Calculated properties

PdPt₂NiSiGe (P3m1, trigonal), m/n superlattice, m = 4, n = 4 by DFT-r2SCAN → density of states within about 0.4 eV of the Fermi level 0.320 states/eV per atom
SrAu₂Sn₂ (P4/nmm, tetragonal) by OFR2 → density of states within about 0.4 eV of the Fermi level 0.422 states/eV per atom
NiPtSi (P4/nmm) by LAK → density of states within about 0.4 eV of the Fermi level 0.157 states/eV per atom
ZnSnTe₂ (R3̄m, rhombohedral), m/n superlattice, m = 1, n = 1 by DFT-r2SCAN → density of states within about 0.4 eV of the Fermi level 0.273 states/eV per atom
WMoRuRh (P4/mmm), 4 + 4 superlattice by DFT (LDA) → density of states within about 0.4 eV of the Fermi level 0.815 states/eV per atom
Ta₃W₃Au₂ (R32, rhombohedral), m/n superlattice, m = 1, n = 1 by HISS → density of states within about 0.4 eV of the Fermi level 0.738 states/eV per atom
Fe₄Co₂SiGe (P4̄m2, tetragonal), m/n superlattice, m = 1, n = 1 by DFT (LDA) → density of states within about 0.4 eV of the Fermi level 0.770 states/eV per atom, spin polarisation near the Fermi level -11.63 %, largest spin moment on one atom 2.591 μB
Y₂SnGe (Amm2, orthorhombic), m/n superlattice, m = 1, n = 1 by DFT-PBEsol → density of states within about 0.4 eV of the Fermi level 0.527 states/eV per atom, shear modulus (Hill average) 47.35 GPa, Young's modulus (Hill average) 118.3 GPa, highest zone-centre vibration of the computed cell 197.6 cm⁻¹, Poisson's ratio (Hill average) 0.249, longitudinal speed of sound in a polycrystal 4.743 km/s
SrPtSn₂Ge (I4mm, tetragonal) by DFT-PBEsol → density of states within about 0.4 eV of the Fermi level 0.294 states/eV per atom
Sc6Ru4FeCo (P4/mmm), 1 + 1 superlattice by DFT-PBEsol (remark: doubtful) → density of states within about 0.4 eV of the Fermi level 0.865 states/eV per atom
VWNi₈ (Pmmn, orthorhombic), m/n superlattice, m = 2, n = 2 by DFT-r2SCAN (remark: doubtful: the average over energy may be far from the value at the Fermi level itself, and can even change the other way) → density of states within about 0.4 eV of the Fermi level 1.333 states/eV per atom
Ta₄InGa (C2/m, monoclinic) by BEEF-vdW → density of states within about 0.4 eV of the Fermi level 0.782 states/eV per atom
Pd₂AlSn (Pmc2₁, orthorhombic), m/n superlattice, m = 1, n = 1 by DFT-HSE06 → density of states within about 0.4 eV of the Fermi level 0.228 states/eV per atom
Y₃ZnN (P4/mmm, tetragonal) by WC → density of states within about 0.4 eV of the Fermi level 0.872 states/eV per atom
TaNbCo₃Ru (P2/m, monoclinic), m/n superlattice, m = 1, n = 1 by DFT-r2SCAN → density of states within about 0.4 eV of the Fermi level 0.998 states/eV per atom, spin polarisation near the Fermi level -10.77 %, largest spin moment on one atom 1.514 μB
HfGaSn₂ (I4/mmm, tetragonal) by OFR2 → density of states within about 0.4 eV of the Fermi level 0.582 states/eV per atom
TaSi (Pnma) by SCAN → density of states within about 0.4 eV of the Fermi level 0.495 states/eV per atom
Nb6CoRh (P-4m2), 2 + 2 superlattice by DFT-r2SCAN → density of states within about 0.4 eV of the Fermi level 0.865 states/eV per atom
1T-NbS₂ by DFT-r2SCAN → density of states within about 0.4 eV of the Fermi level 0.519 states/eV per atom
TiCo2AsP (P3m1), 1 + 1 superlattice by DFT-r2SCAN (remark: doubtful: the average over energy may be far from the value at the Fermi level itself, and can even change the other way) → density of states within about 0.4 eV of the Fermi level 0.745 states/eV per atom
CaPt₂Sb₂ (P4/nmm, tetragonal) by DFT-r2SCAN → density of states within about 0.4 eV of the Fermi level 0.439 states/eV per atom
LaZrCo₂SiGe (P2/m, monoclinic), m/n superlattice, m = 1, n = 1 by DFT (LDA) → density of states within about 0.4 eV of the Fermi level 0.697 states/eV per atom
VCrB₂ (Amm2, orthorhombic), m/n superlattice, m = 1, n = 1 by LAK → density of states within about 0.4 eV of the Fermi level 0.476 states/eV per atom
Au (P6/mmm, hexagonal) by DFT-HSE06 → density of states within about 0.4 eV of the Fermi level 0.213 states/eV per atom